Simulation summary

When Sr₆YCr(BO₃)₆ in R-3 is calculated with r²SCAN+U, the bulk modulus divided by modulus of rigidity is 1.84, the compressional wave velocity is 6.02 km/s, the transverse acoustic velocity is 3.38 km/s, the average speed of sound is 3.76 km/s, the Debye characteristic temperature is 485 K and the glass limit of κ_lat is 1.3 W m⁻¹ K⁻¹.
We ran r2SCAN on the Nb-V-In compound NbV₂In in P4/mmm (remark: metallic, and in good metals electrons carry most of the heat) and found that its bulk modulus divided by modulus of rigidity is 1.59, its compressional wave velocity is 5.29 km/s, its transverse acoustic velocity is 3.09 km/s, its average speed of sound is 3.43 km/s, its Debye characteristic temperature is 396 K and its glass limit of κ_lat is 0.96 W m⁻¹ K⁻¹.
We ran r2SCAN on the Pd-Cu-Al compound Pd₄CuAl in C2/m (remark: metallic, and in good metals electrons carry most of the heat) and found that its bulk modulus divided by modulus of rigidity is 2.90, its compressional wave velocity is 4.99 km/s, its transverse acoustic velocity is 2.42 km/s, its average speed of sound is 2.72 km/s, its Debye characteristic temperature is 336 K and its glass limit of κ_lat is 0.94 W m⁻¹ K⁻¹.
We ran r2SCAN on TmCo₂B₂C in I4/mmm (remark: metallic, and in good metals electrons carry most of the heat) and found that its bulk modulus divided by modulus of rigidity is 2.20, its compressional wave velocity is 6.05 km/s, its transverse acoustic velocity is 3.22 km/s, its average speed of sound is 3.60 km/s, its Debye characteristic temperature is 490 K and its glass limit of κ_lat is 1.5 W m⁻¹ K⁻¹.
When CaV₄O₈ (calcium vanadium oxide) in Cm is calculated with r²SCAN+U, the bulk modulus divided by modulus of rigidity is 1.70, the compressional wave velocity is 5.22 km/s, the transverse acoustic velocity is 2.99 km/s, the average speed of sound is 3.33 km/s, the Debye characteristic temperature is 443 K and the glass limit of κ_lat is 1.2 W m⁻¹ K⁻¹.
When the Zr-Zn-In compound Zr₂Zn₃In₃ in Pmmm is calculated with r2SCAN (remark: metallic, and in good metals electrons carry most of the heat), the bulk modulus divided by modulus of rigidity is 1.56, the compressional wave velocity is 4.81 km/s, the transverse acoustic velocity is 2.82 km/s, the average speed of sound is 3.13 km/s, the Debye characteristic temperature is 349 K and the glass limit of κ_lat is 0.82 W m⁻¹ K⁻¹.
When Ag₂BeSiS₄ in I-4 is calculated with r2SCAN, the bulk modulus divided by modulus of rigidity is 3.16, the compressional wave velocity is 5.05 km/s, the transverse acoustic velocity is 2.38 km/s, the average speed of sound is 2.68 km/s, the Debye characteristic temperature is 299 K and the glass limit of κ_lat is 0.76 W m⁻¹ K⁻¹.
When Pd₂AgSb (palladium silver antimonide) in Fm-3m is calculated with r2SCAN (remark: metallic, and in good metals electrons carry most of the heat), the bulk modulus divided by modulus of rigidity is 5.21, the compressional wave velocity is 3.88 km/s, the transverse acoustic velocity is 1.52 km/s, the average speed of sound is 1.72 km/s, the Debye characteristic temperature is 199 K and the glass limit of κ_lat is 0.58 W m⁻¹ K⁻¹.